Computed values

[r2SCAN+U] monoclinic Mn₃SnP₄O₁₆ in #6: calculated electronic band gap = 0.19 eV
[DFT-r2SCAN] orthorhombic RhGe: minimum over directions of the phonon-limited resistivity ρ at 300 K (r2SCAN, with SOC correction if any) = 20.99 uOhm cm
[r2SCAN+rVV10] orthorhombic In₃MgSc₄ in #51: incompressibility = 70 GPa
[DFT-PBEsol] zinc-blende GaP in #216, temperature: 300: c-axis lattice thermal conductivity at 300 K (BTE, PBEsol) = 101.25 W/(m K); vs measured: thermal conductivity = 79 W/(m K)